Simulation summary

intergranular diffusion of Pt along the Σ5 (210)[001] symmetrical tilt boundary in fcc Rh by PBEsol (remark: the same calculation in r2SCAN missed its lab check) -> energy of Pt in the substitutional position above its ground-state configuration there 0.00 eV, relative energy of the substitutional Pt–vacancy pair on Rh sites, referenced to the most stable Pt state there 1.24 eV, ΔE_int for Pt (interstitial or interstitialcy, relative to the most stable Pt state there) 1.29 eV